Computed values

We ran PBEsol, harmonic on BaLi4Te3 [P4/mmm, tetragonal] (element: Ba) and found that its one-dimensional root mean square displacement of barium atoms at 298 K (PBEsol) is 0.145 Å.